First-principles data

According to HSE06 ΔSCF, a Ga atom (bonded to 4 N at 1.94 to 1.97 Å; 3.0 Å from the defect's centre; 5.9 Å into the GaN from the interface at the Ga face (0001) of GaN) at interstitial H (charge +1; 4.7 Å into the GaN from the interface at the Ga face (0001) of GaN) in a stack of SiO$_2$ on the polar planes of GaN (remark: atoms' shifts narrowly missed their lab check; one small model of the interface) has a core-level Ga 2p binding-energy shift (relative to the same atom without the defect) of 0.38 eV.
According to HSE06 ΔSCF on r2SCAN geometries, a Ga atom (neighbours O at 1.79, 1.85 and 1.86 Å; H at 1.61 Å; nearest metal Zn at 2.97 Å; 1.61 Å from the defect) at an O vacancy holding one H (charge +1; as H on metal; the missing O was bonded to 2 Ga and 1 Zn; nearest metals Ga at 1.8 Å, Zn at 2.0 Å, Ga at 2.8 Å, In at 2.9 Å and In at 3.4 Å) in InGaZnO$_4$ (amorphous) (remark: not checked against measurements; a learned potential made the glass; includes a lasting rearrangement of the glass; without the cell's charged background, about 0.2 eV higher per unit of positive charge) has a core-level Ga 2p binding-energy shift (relative to its element's mean in the defect-free film) of -0.12 eV.